{"compound": "H atom transfer from adsorbed Ta(C2H5)I4 to the Al-terminated Al3Ta(110) surface, leaving Ta(C2H4)I4*", "method": "RPBE//rev-vdW-DF2", "remark": "this method puts whole depositions too far uphill", "reaction energy (each species adsorbed separately) [eV]": 0.60}
{"compound": "4H-SiC", "system": "F-for-C substitution, cubic-like C lattice site (k), N↑ − N↓ = 0 at charge +3 and 1 at charge +2 (moments in μB), local-minimum but not lowest-energy structure at charge +3", "method": "r2SCAN", "remark": "one charge is never the lowest (negative U); this method missed its lab check", "transition level above valence band (+3/+2) [eV]": 0.74, "transition level below conduction band (+3/+2) [eV]": 1.87}
{"compound": "Sb_4 on monolayer h-BN", "system": "energetically best mounded or standing shape", "method": "r2SCAN+rVV10", "shortest Sb-Sb distance within the cluster [Å]": 2.82, "shortest distance to a surface N atom [Å]": 3.63, "net Bader charge on the cluster [e]": 0.04, "net Hirshfeld spin moment on the cluster [μB]": 0.0, "adhesion energy against the free cluster frozen in this shape (positive if bound) [eV]": 0.49}
{"compound": "zinc-blende GaAs", "system": "interstitial W, lowest-energy configuration for each charge state", "method": "HSE06", "transition level above valence band (+2/+1) [eV]": 0.47, "pressure coefficient of the transition level's height above the valence band (+2/+1) [meV/GPa]": -24, "pressure coefficient of the transition level's depth below the conduction band (+2/+1) [meV/GPa]": 141}
{"compound": "w-AlN", "system": "Na-for-Al substitution, μi = μi(pure element) for every species", "method": "rev-vdW-DF2 with HSE06 band edges", "remark": "not converged with the cell's size; not checked against measurements", "formation energy with Fermi level in mid gap [eV]": 5.44, "most stable charge with Fermi level in mid gap [e]": -2}
{"compound": "aqueous half-reaction [Fe(NH2OH)(H2O)5]³⁺ + e⁻ ⇌ [Fe(NH2OH)(H2O)5]²⁺", "system": "ligand, in any protonation state: hydroxylamine", "method": "ωB97M-V/SMD//B3LYP-D4 with no outer waters and a literature proton hydration energy", "remark": "this method missed its lab check; the method's mean absolute error on like measurements is 0.49 V", "standard reduction potential vs SHE [V]": 1.58}
{"compound": "amorphous In-Ga-Zn oxide (In:Ga:Zn = 2:2:1)", "system": "O atom (bonded to 1 In, 1 Ga and 1 Zn; 3.05 Å from the defect) at interstitial H (charge +1; as a hydroxyl; nearest metals In at 2.6 Å, In at 2.8 Å, In at 2.9 Å, In at 3.0 Å and Ga at 3.1 Å)", "method": "r2SCAN", "remark": "such values missed their lab check; a learned potential made the glass; the sign means little, as η is near 1", "quadrupole coupling C_Q of ¹⁷O [MHz]": -4.59, "field-gradient asymmetry η": 0.92}
{"compound": "BaZrO3 perovskite", "system": "coherently strained (001) film, biaxial ε∥ = -3%, I4/mcm symmetry", "method": "r2SCAN+rVV10", "remark": "not checked against measurements", "share of O in the valence band edge": 0.97, "share of Zr in the conduction band edge": 0.87, "share of Ba in the conduction band edge": 0.07, "share of O in the conduction band edge": 0.06}
{"compound": "densified amorphous SiO2 network", "system": "one triplet O2 molecule, most favorable site in one cell, center to nearest glass atom 2.8 Å before insertion, shortest contact after insertion 2.69 Å for O–O", "method": "rev-vdW-DF2 on r2SCAN+rVV10 geometries", "remark": "not checked against measurements; the glass is a bond-switching model; the search can miss sites where the gas takes an electron or reacts", "solution energy (from the free gas, negative if bound) [eV]": -0.01}
{"compound": "the Σ99 (557)[1-10] symmetric tilt grain boundary in diamond-cubic C", "method": "r2SCAN", "remark": "not checked against measurements; a lower structure may exist", "grain boundary energy [J/m²]": 2.668, "excess volume per area [Å]": 0.24}
{"compound": "2-atom Co cluster on the bare GaN(10-10) surface", "system": "minimum-energy configuration found, non-reacted with the surface", "method": "r2SCAN+rVV10", "remark": "this method missed its lab check", "binding energy per atom against isolated adatoms (positive if bound) [eV]": 0.44, "energy to detach one atom as an isolated adatom [eV]": 0.88, "binding energy per atom against free atoms (positive if bound) [eV]": 3.24}
{"compound": "isolated neutral Lu–Tl atom pair", "system": "b = 0 trajectory on the lowest electronic state found, as a function of relative translational energy", "method": "scalar-relativistic r2SCAN", "remark": "not checked against measurements", "distance of closest approach (at 300 eV) [Å]": 1.013, "distance of closest approach (at 1000 eV) [Å]": 0.773, "distance of closest approach (at 3000 eV) [Å]": 0.585}
{"compound": "MoO2–MoSi2(110) adsorption system (tetragonal substrate, molybdenum/silicon surface termination)", "method": "optB88-vdW//rev-vdW-DF2", "remark": "the same calculation in rev-vdW-DF2 missed its lab check on binding energies", "harmonic free energy of adsorption at 10 Pa (200 °C) [eV]": -4.03, "harmonic free energy of adsorption at 10 Pa (300 °C) [eV]": -3.75, "harmonic free energy of adsorption at 10 Pa (400 °C) [eV]": -3.47}
{"compound": "hydrogen-passivated Si(100)-2×1 surface with one hydrogen atom on each dimer atom", "system": "etch step (*Si)2(*SiH)Si(OCH3) + H2O(g) → (*Si)2Si(OCH3)(OH) + *SiH2 (H2O breaking the Si-Si dimer bond), A_cell = 1.18 nm²", "method": "r2SCAN+rVV10", "length of the new Si-O bond in the product [Å]": 1.65, "length of the new Si-H bond in the product [Å]": 1.48}
{"compound": "gas-phase reaction Ti(C5Me5)(OMe)3 + H2 → Ti(C5Me5)H(OMe)2 + MeOH", "method": "ωB97M-V//PBE0-D3(BJ)", "remark": "not checked against measurements", "reaction enthalpy at 298 K [kJ/mol]": 112.5, "Gibbs energy of reaction at 298 K and 1 bar [kJ/mol]": 98, "Gibbs energy of reaction at 500 K and 1 bar [kJ/mol]": 87, "Gibbs energy of reaction at 700 K and 1 bar [kJ/mol]": 78}
{"compound": "HBr adsorbed on H-terminated Ge(100)-(2×1) with one H per dimer atom", "system": "molecularly adsorbed at 0.78 per nm²", "method": "HSE06-D3//r2SCAN+rVV10", "remark": "not checked against measurements", "adsorption energy (negative if bound) [eV]": -0.29}
{"compound": "electron-attachment-induced fragmentation of vapor-phase CoH2F into CoHF⁻ and neutral H", "method": "PBE0-D3(BJ)//ωB97X-D3(BJ)", "remark": "not checked against measurements; a ground state's spin is unsure; a species has a lower, rearranged form", "thermochemical threshold energy at 0 K [eV]": -1.12}
{"compound": "dissociation of H from adsorbed SiH3OC(CH3)(CHC(CH3)(O)), leaving SiH2OC(CH3)(CHC(CH3)(O))* with H* also adsorbed, at Ir(211)", "method": "harmonic transition-state theory on r2SCAN+rVV10//rev-vdW-DF2", "remark": "the same calculation in rev-vdW-DF2 missed its lab check on barriers; a lower, chelated state may have been missed; it probably has a faster way to split; the saddle is mainly another motion than the bond's breaking", "log10 of the forward rate constant in s⁻¹ (200 °C)": 10.4, "log10 of the forward rate constant in s⁻¹ (300 °C)": 10.7, "log10 of the forward rate constant in s⁻¹ (400 °C)": 10.9}
{"compound": "gas-phase reaction GeCl3(NSi2H6) → GeCl3 + NSi2H6", "system": "NSi2H6: disilylamido", "method": "PBE0-D3(BJ)", "remark": "not checked against measurements", "bond dissociation enthalpy at 298 K [kJ/mol]": 358.9, "reaction entropy at 298 K and 1 bar [J/(mol K)]": 201}
{"compound": "parallel bilayer of WSi2N4 in AbBcBbA AbBcBbA stacking", "system": "stacking written from the bottom layer up, anion sites capitalized", "method": "r2SCAN+rVV10", "remark": "not checked against measurements", "energy relative to AbBcBbA BcCaCcB stacking [meV per unit cell]": 64.37, "interlayer spacing between the facing atomic planes [Å]": 3.493}
{"compound": "Ta(CH3)Cl* → TaCl* + CH3* on the N-terminated ε-TaN(10-11) surface", "method": "optB88-vdW//rev-vdW-DF2", "remark": "this method puts whole depositions too far uphill", "reaction energy (each species adsorbed separately) [eV]": 0.02}
{"compound": "bare Cu(111)", "system": "ordered monolayer of the thiol C18H38S (R-SH → RS* + ½ H2, R = octadecyl), 4.55 molecules per nm², 1 per cell", "method": "rev-vdW-DF2", "remark": "this kind of calculation missed its lab check; without the metal adatoms that real thiolates bind", "monolayer thickness (from the uncoated surface's top atom to the molecules', not counting H) [Å]": 20.1}
{"compound": "the gas-phase dissociative electron attachment e⁻ + SiI4 → SiI3 + I⁻", "method": "ωB97M-V//ωB97X-D3(BJ)", "remark": "not checked against measurements", "thermochemical threshold energy at 0 K [eV]": -0.15}
{"compound": "gas-phase dissociative ionization e⁻ + iPrOH → CH3CH(CH2)OH⁺ (rearranged) + H + 2 e⁻", "system": "parent molecule: isopropanol", "method": "ωB97M-V//ωB97X-D3(BJ)", "thermochemical threshold energy at 0 K [eV]": 9.98}